crystal & case & functional & remark & result \\
\hline
Si–C bond cleavage in the SiC or SiCO cluster model Si(OH)$_3$-CH$_2$SiH$_3$ by HF in aqueous solution & 1 further explicit water, etchant at 1 mol/L, dissociative path & DLPNO-CCSD(T)/CBS//B3LYP-D4 plus ωB97M-V/SMD solvation & this method missed its lab check & Gibbs free energy of the reactant complex relative to the separated reactants at 25 °C 24.4 kJ/mol; Gibbs energy of the first transition state relative to the separated reactants (Si-C breaks and 2 H transfers, 25 °C) 175.3 kJ/mol; Gibbs free energy of the intermediate (bond cleaved, nothing in its place) relative to the separated reactants at 25 °C 133.5 kJ/mol; ΔG(TS2) vs. separated reactants (Si–F formation, 2 H transfers, 25 °C) 159.2 kJ/mol; Gibbs free energy change from the separated reactants to the product complex at 25 °C -82.1 kJ/mol \\
Si–N bond cleavage in Si(CH$_3$)(NH$_2$)$_2$-NHSiH$_3$ (a cluster model of SiCN) by F⁻ in aqueous solution & associative attack at 1 molar etchant, with 3 more water molecules included explicitly & DLPNO-CCSD(T)/CBS//B3LYP-D4 plus ωB97M-V/SMD solvation & this method missed its lab check & Gibbs free energy of the reactant complex relative to the separated reactants at 25 °C 26.7 kJ/mol; ΔG$_{TS1}$ relative to the sum of the isolated reactants (Si–F bond making, T = 25 °C) 76.0 kJ/mol; Gibbs free energy of the first intermediate (adduct) relative to the separated reactants at 25 °C 59.6 kJ/mol; ΔG of TS2 vs. separated reactants (H transfer, 25 °C) 94.5 kJ/mol; ΔG(separated reactants → adduct Int2) at 25 °C 84.0 kJ/mol; Gibbs free energy change from the separated reactants to the product complex at 25 °C 60.5 kJ/mol \\
reaction in which HF in water splits the Si–N bond of Si(NH$_2$)-NH at one vertex of a Si$_4$(NH)$_6$ cage mimicking silicon nitride (all other vertices bearing H) & direct mechanism with no adduct intermediate, 3 additional explicit waters, etchant concentration 1 mol/L & r²SCAN-D4/SMD//B3LYP-D4 & this method missed its lab check & Gibbs free energy of the reactant complex relative to the separated reactants at 25 °C -1.5 kJ/mol; ΔG(separated reactants → TS, 25 °C) for concerted Si–F formation and Si–N cleavage 7.7 kJ/mol; Gibbs free energy change from the separated reactants to the product complex at 25 °C -113.4 kJ/mol \\
Ti–O bond cleavage in Ti(OH)$_3$-OTi(OH)$_3$ (a cluster model of TiO$_2$) by HF together with H$_3$O⁺ in aqueous solution & reactants plus 3 explicit H2O, preformed etchant complex conc. 1 M, incoming group attaches to the metal first & ωB97M-V/SMD//B3LYP-D4 & this method missed its lab check; includes the metal's uptake of water; the metal may hold too few waters; forms with a further bridge, which can be much lower, were left out & Gibbs free energy of the reactant complex relative to the separated reactants at 25 °C -26.9 kJ/mol; relative Gibbs energy of TS1 (Ti-F bond forming and H transfer, 25 °C, separated reactants taken as zero) -26.0 kJ/mol; Gibbs free energy at 25 °C of intermediate Int1 (after the metal binds a new ligand other than water, before bond cleavage) referenced to the infinitely separated reactants -69.2 kJ/mol; ΔG of TS2 vs. separated reactants (H transfer, 25 °C) -33.2 kJ/mol; G$_{rel}$ of intermediate 2 after coordination of a new non-water ligand to the metal and before bond cleavage (25 °C, reference: separated reactants) -41.0 kJ/mol; ΔG(separated reactants → Ti-O cleavage TS3) at 25 °C -16.2 kJ/mol \\
the aqueous oxidation of the Ge-H bond of GeH2(GeH3)-H (a cluster model of germanium) by H2O2 & 3 further explicit waters, etchant at 1 mol/L, one-step oxidation & r²SCAN-D4/SMD//B3LYP-D4 & this method missed its lab check & Gibbs free energy of the reactant complex relative to the separated reactants at 25 °C 28.0 kJ/mol; transition-state free energy at 25 °C referenced to infinitely separated reactants (Ge–O and H–O bonds formed, Ge–H and O–O bonds broken, 4 H transferred) 92.3 kJ/mol; Gibbs free energy change from the separated reactants to the product complex at 25 °C -335.7 kJ/mol \\
hydrolytic cleavage of the Si-Si bond of Si(SiH$_3$)$_2$(OH)-SiH$_3$ in liquid water (cluster model for Si) & microsolvated by 3 additional waters, in pure water, associative channel & LC-ωPBE-D3(BJ)/SMD//B3LYP-D4 & this method missed its lab check & Gibbs free energy of the reactant complex relative to the separated reactants at 25 °C 10.4 kJ/mol; Gibbs energy change at 25 °C on going from the separated reactants to transition state 1 (Si-O formation accompanied by 2 H transfers) 97.6 kJ/mol; Gibbs free energy of the intermediate (adduct) relative to the separated reactants at 25 °C 96.7 kJ/mol; ΔG‡ of TS2 for Si–Si scission with 2 H transfers at 25 °C, measured from the separated reactants 119.3 kJ/mol; Gibbs free energy change from the separated reactants to the product complex at 25 °C -65.3 kJ/mol \\
the aqueous cleavage of the Si-O bond of Si(CH3)3-OSi(CH3)3 by acid hydrolysis with H3O⁺ & 3 further explicit waters, etchant at 1 mol/L, direct path with no adduct & ωB97M-V/C-PCM//B3LYP-D4 & this method missed its lab check; probably too high, as the hydronium must stay beside the bond & Gibbs free energy of the reactant complex relative to the separated reactants at 25 °C 38.2 kJ/mol; Gibbs free energy change from the separated reactants to the product complex at 25 °C 49.0 kJ/mol \\
Si–N bond rupture upon H$_3$PO$_4$ attack on the silicon nitride model compound Si(NH$_2$)$_2$F-NHSiH$_3$ in aqueous media & associative attack at 1 molar etchant, with 4 more water molecules included explicitly & PBE0-D3(BJ)/SMD//B3LYP-D4 & this method missed its lab check & Gibbs free energy of the reactant complex relative to the separated reactants at 25 °C -1.3 kJ/mol; ΔG$_{TS1}$ relative to the sum of the isolated reactants (Si–O bond making, T = 25 °C) 5.1 kJ/mol; Gibbs free energy of the first intermediate (adduct) relative to the separated reactants at 25 °C -37.3 kJ/mol; Gibbs free energy of TS2 (2 H transfers) relative to the separated reactants at 25 °C -19.2 kJ/mol; ΔG(separated reactants → adduct Int2) at 25 °C -62.1 kJ/mol; TS3 free energy referenced to the free reactants (Si-O bond making, 25 °C) -35.1 kJ/mol \\
aqueous-phase reaction of two molecules of HF with the Si model cluster Si(SiH$_3$)$_2$(OH)-SiH$_3$ that breaks the Si–Si bond & 3 more waters included explicitly, 1 mol dm⁻³ etchant with its components already associated, proceeds associatively & ωB97M-V/SMD//B3LYP-D4 & this method missed its lab check & Gibbs free energy of the reactant complex relative to the separated reactants at 25 °C 34.2 kJ/mol; Gibbs energy change at 25 °C on going from the separated reactants to transition state 1 (Si-F formation accompanied by 3 H transfers) 70.4 kJ/mol; Gibbs free energy of the first intermediate (adduct) relative to the separated reactants at 25 °C 64.7 kJ/mol; ΔG(TS2, Si–Si cleavage) vs. separated reactants at 25 °C 104.3 kJ/mol; relative Gibbs energy ΔG of INT2 (bond cleaved, incoming group bound to the central atom, 25 °C, separated reactants as zero) 92.9 kJ/mol; Gibbs free energy change from the separated reactants to the product complex at 25 °C -85.4 kJ/mol \\
aqueous-phase water attack that cleaves the Si-C bond of a low-k carbon-doped oxide model (the Si(OH)$_2$F-CH$_3$ cluster) & extra explicit H2O: 3, medium: pure water, mechanism: direct with no adduct & LC-ωPBE-D3(BJ)/SMD//B3LYP-D4 & this method missed its lab check & Gibbs free energy of the reactant complex relative to the separated reactants at 25 °C 9.9 kJ/mol; Gibbs energy of the transition state relative to the separated reactants (Si-O forms, Si-C breaks and 3 H transfers, 25 °C) 184.3 kJ/mol; Gibbs free energy change from the separated reactants to the product complex at 25 °C -69.2 kJ/mol \\
aqueous cleavage of the Al-N bond of Al(OH)2(H2O)-NHAl(OH)2(H2O) (a cluster model of AlN) by H2O2 (keeping its O-O bond) & with 3 extra explicit water molecules and 1 M etchant, route where the new group first attaches to the metal & ωB97M-V/C-PCM//B3LYP-D4 & this method missed its lab check; includes the metal's uptake of water; the metal may hold too few waters; forms with a further bridge, which can be much lower, were left out & Gibbs free energy of the reactant complex relative to the separated reactants at 25 °C -1.3 kJ/mol; ΔG$_{TS1}$ relative to the sum of the isolated reactants (Al–O bond making, T = 25 °C) 12.2 kJ/mol; Gibbs free energy at 25 °C of intermediate Int1 (after the metal binds a new ligand other than water, before bond cleavage) referenced to the infinitely separated reactants -0.5 kJ/mol; Gibbs free energy of TS2 (2 H transfers) relative to the separated reactants at 25 °C 11.8 kJ/mol; G$_{rel}$ of intermediate 2 after coordination of a new non-water ligand to the metal and before bond cleavage (25 °C, reference: separated reactants) -0.9 kJ/mol; free energy of the third transition state (Al-N bond breaking with hydrogen transfer) with respect to the isolated reactants at 25 °C 39.6 kJ/mol \\
Y–O bond cleavage in Y(OH)$_2$(H$_2$O)-OY(OH)$_2$(H$_2$O) (a cluster model of Y$_2$O$_3$) by HF together with H$_3$O⁺ in aqueous solution & reactants plus 3 explicit H2O, preformed etchant complex conc. 1 M, incoming group attaches to the metal first & ωB97M-V/SMD//B3LYP-D4 & this method missed its lab check; includes the metal's uptake of water; the metal may hold too few waters; forms with a further bridge, which can be much lower, were left out & Gibbs free energy of the reactant complex relative to the separated reactants at 25 °C -185.3 kJ/mol; ΔG$_{TS1}$ relative to the sum of the isolated reactants (Y–F bond making, T = 25 °C) -166.5 kJ/mol; Gibbs free energy at 25 °C of intermediate Int1 (after the metal binds a new ligand other than water, before bond cleavage) referenced to the infinitely separated reactants -195.0 kJ/mol; Gibbs free energy of TS2 (2 H transfers) relative to the separated reactants at 25 °C -164.6 kJ/mol; G$_{rel}$ of intermediate 2 after coordination of a new non-water ligand to the metal and before bond cleavage (25 °C, reference: separated reactants) -168.0 kJ/mol; Gibbs free energy change from the separated reactants to the product complex at 25 °C -156.0 kJ/mol \\
Si–C bond cleavage by aqueous OH⁻ in the low-k organosilicate cluster model SiF$_3$-CH$_3$ & associative attack at 1 molar etchant, with 6 more water molecules included explicitly & LC-ωPBE-D3(BJ)/SMD//B3LYP-D4 & this method missed its lab check & Gibbs free energy of the reactant complex relative to the separated reactants at 25 °C 28.0 kJ/mol; relative Gibbs energy of TS1 (Si-O bond forming and H transfer, 25 °C, separated reactants taken as zero) 38.6 kJ/mol; Gibbs free energy of the intermediate (adduct) relative to the separated reactants at 25 °C -42.7 kJ/mol; Gibbs energy of the second transition state relative to the separated reactants (Si-O forms, Si-C breaks and H transfer, 25 °C) 93.1 kJ/mol; Gibbs free energy change from the separated reactants to the product complex at 25 °C -143.4 kJ/mol \\
hydrolytic cleavage of the zirconium–oxygen bond of the ZrO$_2$ model compound Zr(OH)$_2$F-OZr(OH)$_3$ by H2O in an aqueous medium & hydrolytic cleavage in neat water with 3 additional explicit waters & ωB97M-V/C-PCM//B3LYP-D4 & this method missed its lab check; includes the metal's uptake of water; the metal may hold too few waters; forms with a further bridge, which can be much lower, were left out & Gibbs free energy of the reactant complex relative to the separated reactants at 25 °C -145.8 kJ/mol; free energy barrier to Zr–O bond breaking measured from the isolated reactants at 25 °C -74.6 kJ/mol; Gibbs free energy change from the separated reactants to the product complex at 25 °C -91.8 kJ/mol \\
Si–O bond cleavage in SiF$_3$-OSi(OH)$_3$ (a cluster model of SiO$_2$) by HF together with H$_3$O⁺ in aqueous solution & 3 more waters included explicitly, 1 mol dm⁻³ etchant with its components already associated, proceeds associatively & r²SCAN-D4/SMD//B3LYP-D4 & this method missed its lab check & Gibbs free energy of the reactant complex relative to the separated reactants at 25 °C 18.8 kJ/mol; ΔG$_{TS1}$ relative to the sum of the isolated reactants (Si–F bond making, T = 25 °C) 31.2 kJ/mol; Gibbs free energy of the first intermediate (adduct) relative to the separated reactants at 25 °C 14.2 kJ/mol; Gibbs free energy change ΔG on going from the separated reactants to the second TS (Si–O bond formation) at 25 °C 39.4 kJ/mol; ΔG(separated reactants → adduct Int2) at 25 °C 24.4 kJ/mol; TS3 free energy referenced to the free reactants (H transfer, 25 °C) 24.1 kJ/mol \\
In–N bond cleavage in In(OH)F(H$_2$O)-NHIn(OH)$_2$(H$_2$O) (a cluster model of InN) by F⁻ in aqueous solution & with 3 extra explicit water molecules and 1 M etchant, route where the new group first attaches to the metal & ωB97M-V/SMD//B3LYP-D4 & this method missed its lab check; includes the metal's uptake of water; the metal may hold too few waters; forms with a further bridge, which can be much lower, were left out & Gibbs free energy of the reactant complex relative to the separated reactants at 25 °C -13.2 kJ/mol; ΔG$_{TS1}$ relative to the sum of the isolated reactants (In–F bond making, T = 25 °C) 12.9 kJ/mol; Gibbs free energy of the intermediate (bond intact, new non-water ligand on the metal) relative to the separated reactants at 25 °C -26.6 kJ/mol; G$_{rel}$(TS2) at 25 °C (In–N bond rupture, isolated reactants = 0) 38.4 kJ/mol; Gibbs free energy change from the separated reactants to the product complex at 25 °C -23.1 kJ/mol \\